| Compound | Symmetry | Method | Debye temperature from elastic constants [K] |
|---|---|---|---|
| tetragonal LiZn2InSe4 | I-42m | HISS | 251.1 |
| rhombohedral Cr2MoRu | R-3m | DFT-PBEsol | 476.6 |
| trigonal CaMg5P4 | P-3m1 | DFT-HSE06 | 473.8 |
| tetragonal WPt2Cu | P4/mmm | DFT-PBEsol | 348.0 |